Calculated properties

splitting of surface-bound SiBr2I2 into surface-bound SiBrI2 and one bromine adatom on the silicon/titanium-terminated (131) face of C54 TiSi2 (a-axis shortest, c-axis longest) by rev-vdW-DF2 (remark: it probably has a faster way to split; an earlier saddle may be higher; a reactant or product has no intact minimum) -> Si-Br bond length in the transition state (breaking bond) 3.73 angstrom, ν‡ (magnitude of the imaginary frequency, fixed slab) 31 1/cm, transition-state net Bader charge of the adsorbate -1.13 e